vdW-DF2 predicts that a bromine substitutional on selenium (4-fold site) in hexagonal Ti3Se4 (P6_3/m) (1 in 16) has an electronic density of states near the Fermi level (within about 0.4 eV) of 0.696 states/eV per atom.
HSE06 predicts that Ti3W3Al2C4 (P3m1) has an electronic density of states near the Fermi level (within about 0.4 eV) of 0.359 states/eV per atom, a polycrystalline shear modulus in the Voigt-Reuss-Hill approximation of 142.1 GPa, an aggregate Young's modulus Y (VRH) of 351.5 GPa, an elastic constant C11 of 412.3 GPa, an elastic constant C12 of 131.0 GPa and an elastic constant C13 of 136.5 GPa.
PBEsol gives RhCoNiAl3 (P4mm) an electronic density of states near the Fermi level (within about 0.4 eV) of 0.417 states/eV per atom, a degree of spin polarisation around EF of 7.58 % and a max. atomic spin moment ms of 0.458 μB.
PBEsol predicts that an iodine substitutional on bromine in rhombohedral SmNa3Br6 (R-3) (16.7% I) has an electronic density of states near the Fermi level (within about 0.4 eV) of 0.709 states/eV per atom, a degree of spin polarisation around EF of 90.65 %, a total magnetization of the cell of 5 μB and a max. atomic spin moment ms of 5.237 μB.
PBEsol predicts that trigonal ZnPd6La2 (P-3m1) has an electronic density of states near the Fermi level (within about 0.4 eV) of 0.265 states/eV per atom.
PBEsol predicts that NbRuCu (I4mm) has an electronic density of states near the Fermi level (within about 0.4 eV) of 0.707 states/eV per atom.
r²SCAN+SOC predicts that an aluminum substitutional on zinc in tetragonal ZnNi2V (P4/mmm) (1 in 8) has an electronic density of states near the Fermi level (within about 0.4 eV) of 0.685 states/eV per atom.
LDA gives a neutral platinum vacancy defect in tetragonal AlPtO4 (I4_1md) (24-atom cell) an electronic density of states near the Fermi level (within about 0.4 eV) of 0.659 states/eV per atom.
PBEsol gives rock salt aluminium phosphide (Fm-3m) (remark: doubtful) an electronic density of states near the Fermi level (within about 0.4 eV) of 0.344 states/eV per atom.
MS-B86bl gives hexagonal Al3RhNb2 (P6_3/mmc) an electronic density of states near the Fermi level (within about 0.4 eV) of 0.565 states/eV per atom.
PBEsol gives a neutral Ir-on-Ru antisite (site 1 of 2) in Ru2IrCuAl4 (P4/mmm) (32-atom cell) an electronic density of states near the Fermi level (within about 0.4 eV) of 0.292 states/eV per atom.
r²SCAN+SOC gives WNi6Ga (P4/mmm) an electronic density of states near the Fermi level (within about 0.4 eV) of 0.690 states/eV per atom.
r2SCAN predicts that Ba3SnN (Pm-3m) has an electronic density of states near the Fermi level (within about 0.4 eV) of 1.169 states/eV per atom.
LDA gives a neutral palladium vacancy defect in L12 Pd3Y (Pm-3m) (32-atom cell) an electronic density of states near the Fermi level (within about 0.4 eV) of 0.543 states/eV per atom.
optPBE-vdW gives tetragonal Al8Pd6PtAgSr4 (I-42m) an electronic density of states near the Fermi level (within about 0.4 eV) of 0.508 states/eV per atom.
r2SCAN predicts that Hf substituting for Ti in TiW6 (R-3m) (1 in 4) has an electronic density of states near the Fermi level (within about 0.4 eV) of 0.442 states/eV per atom.
vdW-DF2 predicts that Al substituting for Sn in Ti5Sn3 (P63/mcm) (1 in 12) has an electronic density of states near the Fermi level (within about 0.4 eV) of 0.957 states/eV per atom.
BEEF-vdW gives tetragonal Cu4Ag5 (I4mm) an electronic density of states near the Fermi level (within about 0.4 eV) of 0.284 states/eV per atom.
r2SCAN predicts that Heusler Co2MnSi (Fm-3m) has an electronic density of states near the Fermi level (within about 0.4 eV) of 0.303 states/eV per atom, a degree of spin polarisation around EF of 85.84 % and a max. atomic spin moment ms of 3.153 μB. As measured, it has an ordered moment of 3.6 μB (L21, for Mn).
HSE06 gives a neutral In interstitial in InBi (Cmce) (32-atom cell) an electronic density of states near the Fermi level (within about 0.4 eV) of 0.446 states/eV per atom.
r²SCAN-L predicts that a lanthanum substitutional on yttrium (14-fold site) in rhombohedral AlZn2Y4Mg (R-3m) (1 in 16) has an electronic density of states near the Fermi level (within about 0.4 eV) of 0.829 states/eV per atom.
r²SCAN+rVV10 gives orthorhombic NbTe5 (Cmcm) an electronic density of states near the Fermi level (within about 0.4 eV) of 0.432 states/eV per atom.
HSE06 gives trigonal Al9Pd13 (P-3m1) an electronic density of states near the Fermi level (within about 0.4 eV) of 0.231 states/eV per atom.
HSE06 gives rhombohedral AlGa2Pt4Sr (R-3m) an electronic density of states near the Fermi level (within about 0.4 eV) of 0.311 states/eV per atom.